Calculated properties

## Ga3NiSc2 (P3m1)
HISS results
average DOS within approximately ±0.2 eV of the Fermi level: 0.341 states/eV per atom

## VGeP (I4mm)
HSE06 results
average DOS within approximately ±0.2 eV of the Fermi level: 0.135 states/eV per atom
modulus of rigidity (Hill average): 148.8 GPa
Young's modulus E in the Hill approximation: 339.9 GPa
c11: 363.7 GPa
c12: 78.57 GPa
c13: 77.46 GPa

## GaIr2YCa (Imm2), applied [001]–[100] shear of +4.5%
HSE06 results
average DOS within approximately ±0.2 eV of the Fermi level: 0.426 states/eV per atom
elastic strain energy: 5.922 meV atom⁻¹
shear stress σs: 2.081 GPa

## Zr3Sb (Pmmn)
HSEsol results
average DOS within approximately ±0.2 eV of the Fermi level: 0.732 states/eV per atom

## Al3CuRh2 (P3m1)
PBEsol results
average DOS within approximately ±0.2 eV of the Fermi level: 0.546 states/eV per atom
modulus of rigidity (Hill average): 76.34 GPa
Young's modulus E in the Hill approximation: 195.7 GPa
c11: 247.2 GPa
c12: 102.7 GPa
c13: 81.53 GPa

## AlZnSc2 (Fm-3m)
SOGGA results
average DOS within approximately ±0.2 eV of the Fermi level: 0.618 states/eV per atom
mean Fermi velocity ⟨vF⟩: 3.455 10⁵ m/s

## CuNb2S5O (P1), +4.5% uniaxial strain along [010], other dimensions held
PBEsol+U results
average DOS within approximately ±0.2 eV of the Fermi level: 0.304 states/eV per atom

## InPt3 (Cmmm)
HSE06 results
average DOS within approximately ±0.2 eV of the Fermi level: 0.349 states/eV per atom
mean Fermi velocity ⟨vF⟩: 6.107 10⁵ m/s

## Mn4TiSc (F-43m), -3% (111) biaxial strain
PBEsol+SOC results
average DOS within approximately ±0.2 eV of the Fermi level: 1.189 states/eV per atom
maximum atom-resolved spin moment: 0.966 μB
maximum absolute site-resolved orbital moment m_orb: 0.013 μB

## MoZr5 (C2/m)
BEEF-vdW results
average DOS within approximately ±0.2 eV of the Fermi level: 1.362 states/eV per atom

## Mg2La2Pd (I4/mmm), +1.5% biaxial strain in the (001) plane
PBEsol results
remark: doubtful
average DOS within approximately ±0.2 eV of the Fermi level: 0.851 states/eV per atom

## PtRu3Zr2Si3 (Amm2)
AM05 results
average DOS within approximately ±0.2 eV of the Fermi level: 0.609 states/eV per atom

## InRh2Fe (Fm-3m)
BLYP results
average DOS within approximately ±0.2 eV of the Fermi level: 1.036 states/eV per atom
mean Fermi velocity ⟨vF⟩: 1.827 10⁵ m/s
spin polarization around the Fermi energy: -82.16 %
maximum atom-resolved spin moment: 3.155 μB

## Mo4WTa (P-3m1)
AM05 results
average DOS within approximately ±0.2 eV of the Fermi level: 0.463 states/eV per atom

## RuPdNi2Ge2 (P4mm)
HSE03 results
average DOS within approximately ±0.2 eV of the Fermi level: 0.378 states/eV per atom

## InAgAu2Ni (P3m1)
PBEsol+SOC results
average DOS within approximately ±0.2 eV of the Fermi level: 0.509 states/eV per atom